Calculated properties

Crystal & Case & Functional & Remark & Mean Sb–F bond distance [Å] & Mean distance from antimony to its oxo oxygen atoms [Å] & Mean Sb–OH bond distance [Å] & no. of H-bonds donated to outer H₂O & Number of hydrogen bonds donated to the solute by outer-shell water molecules \\
\hline
[SbOF3(OH)2]2- (solvent: water) & octahedral, singlet & B3LYP-D4/C-PCM with 12 explicit outer waters & a structure keeps a stray imaginary mode & 2.008 & 1.903 & 1.993 & 2 & 7 \\